DFT results

r2SCAN+rVV10 gives γ-PdCl2 a B/G of 2.08, a longitudinal acoustic velocity of 3.20 km s⁻¹, a transverse speed of sound of 1.73 km s⁻¹, a mean sound velocity vm of 1.93 km s⁻¹, a θ_Debye of 206 K and a lower limit of lattice thermal conductivity of 0.48 W/mK.
r2SCAN predicts that pyrite-type OsS2 has a B/G of 1.37, a longitudinal acoustic velocity of 6.60 km s⁻¹, a transverse speed of sound of 4.01 km s⁻¹, a mean sound velocity vm of 4.43 km s⁻¹, a θ_Debye of 536 K and a lower limit of lattice thermal conductivity of 1.3 W/mK.
r2SCAN predicts that CeY3S6 (cerium yttrium sulfide) (No. 11) has a B/G of 2.21, a longitudinal acoustic velocity of 5.35 km s⁻¹, a transverse speed of sound of 2.84 km s⁻¹, a mean sound velocity vm of 3.17 km s⁻¹, a θ_Debye of 328 K and a lower limit of lattice thermal conductivity of 0.74 W/mK.
r2SCAN gives Sr4Sb6O19 (No. 197) a B/G of 1.88, a longitudinal acoustic velocity of 5.37 km s⁻¹, a transverse speed of sound of 2.99 km s⁻¹, a mean sound velocity vm of 3.33 km s⁻¹, a θ_Debye of 410 K and a lower limit of lattice thermal conductivity of 1.1 W/mK.
r2SCAN gives the Pu-Ga compound PuGa3 (No. 166) (remark: metallic, and in good metals electrons carry most of the heat) a B/G of 1.65, a longitudinal acoustic velocity of 3.74 km s⁻¹, a transverse speed of sound of 2.16 km s⁻¹, a mean sound velocity vm of 2.40 km s⁻¹, a θ_Debye of 266 K and a lower limit of lattice thermal conductivity of 0.62 W/mK.
r2SCAN+U predicts that Ba2FeSbO6 (No. 225) has a B/G of 1.69, a longitudinal acoustic velocity of 6.42 km s⁻¹, a transverse speed of sound of 3.69 km s⁻¹, a mean sound velocity vm of 4.10 km s⁻¹, a θ_Debye of 515 K and a lower limit of lattice thermal conductivity of 1.4 W/mK.
r2SCAN predicts that Ca2Au3Si (Cm) (remark: metallic, and in good metals electrons carry most of the heat) has a B/G of 2.43, a longitudinal acoustic velocity of 3.63 km s⁻¹, a transverse speed of sound of 1.87 km s⁻¹, a mean sound velocity vm of 2.09 km s⁻¹, a θ_Debye of 225 K and a lower limit of lattice thermal conductivity of 0.53 W/mK.
r2SCAN predicts that the V-Pd-Pt compound V2Pd3Pt (No. 25) (remark: metallic, and in good metals electrons carry most of the heat) has a B/G of 2.23, a longitudinal acoustic velocity of 5.09 km s⁻¹, a transverse speed of sound of 2.70 km s⁻¹, a mean sound velocity vm of 3.01 km s⁻¹, a θ_Debye of 368 K and a lower limit of lattice thermal conductivity of 0.98 W/mK.
r2SCAN+rVV10 gives Ba2SbS3 (Immm) (remark: metallic, and in good metals electrons carry most of the heat) a B/G of 1.87, a longitudinal acoustic velocity of 4.11 km s⁻¹, a transverse speed of sound of 2.30 km s⁻¹, a mean sound velocity vm of 2.56 km s⁻¹, a θ_Debye of 247 K and a lower limit of lattice thermal conductivity of 0.51 W/mK.
r2SCAN gives YTaCo2Sb2 (Pmn21) a B/G of 1.68, a longitudinal acoustic velocity of 4.97 km s⁻¹, a transverse speed of sound of 2.86 km s⁻¹, a mean sound velocity vm of 3.18 km s⁻¹, a θ_Debye of 355 K and a lower limit of lattice thermal conductivity of 0.84 W/mK.
r2SCAN+rVV10 gives AuSeO3 (P-1) a B/G of 2.02, a longitudinal acoustic velocity of 2.50 km s⁻¹, a transverse speed of sound of 1.37 km s⁻¹, a mean sound velocity vm of 1.52 km s⁻¹, a θ_Debye of 179 K and a lower limit of lattice thermal conductivity of 0.46 W/mK.
r2SCAN gives the Ni-Ir compound Ni4Ir3 (No. 139) (remark: metallic, and in good metals electrons carry most of the heat) a B/G of 1.91, a longitudinal acoustic velocity of 5.30 km s⁻¹, a transverse speed of sound of 2.94 km s⁻¹, a mean sound velocity vm of 3.28 km s⁻¹, a θ_Debye of 422 K and a lower limit of lattice thermal conductivity of 1.2 W/mK.